DFT results

rev-vdW-DF2 run on molybdenum film growth reaction MoO2I2(g) + 3 CH3OH(g) → Mo(s) + 3 HCHO(g) + 2 H2O(g) + 2 HI(g) (remark: this method missed its lab check, putting depositions too far uphill) finished: ΔE_elec of reaction = 4.07 eV, ΔG at 200 °C with each gas at 1 bar = 1.65 eV, ΔG at 300 °C with each gas at 1 bar = 1.26 eV, ΔG at 400 °C with each gas at 1 bar = 0.86 eV